[r2SCAN meta-GGA] Mg3GeSe4 in Cmmm: magnetic moment per atom = 0.00 μB per atom
[r2SCANh] HPC-Bi2O3: magnetic moment per atom = 0.00 μB per atom
[r2SCAN+rVV10] Rb2HgZn2GeTe6 in P21: magnetic moment per atom = 0.00 μB per atom
[r2SCAN+U] trigonal Sr4HgMn2O9 in P321, No. 150: magnetic moment per atom = 0.00 μB per atom
[r2SCAN meta-GGA] monoclinic CoCuAl3 in C2/m, No. 12: magnetic moment per atom = 0.00 μB per atom
[HSE06 hybrid DFT] InSBr in P21/c: magnetic moment per atom = 0.00 μB per atom
[r2SCAN meta-GGA] CoPtSi in F-43m: magnetic moment per atom = 0.00 μB per atom
[r2SCAN meta-GGA] Hf3Al4C6 in R-3m: magnetic moment per atom = 0.00 μB per atom
[r2SCAN meta-GGA] rhombohedral Ba4Bi3SnO12 in R-3, No. 148: magnetic moment per atom = 0.00 μB per atom
[r2SCAN meta-GGA] tetragonal Sc4AlP5 in I4/m, No. 87: magnetic moment per atom = 0.00 μB per atom
[r2SCANh] triclinic MgCdZn2Si3As6S in P1, No. 1: magnetic moment per atom = 0.00 μB per atom
[HSE06 hybrid DFT] Ba4BiNSe in I4mm: magnetic moment per atom = 0.00 μB per atom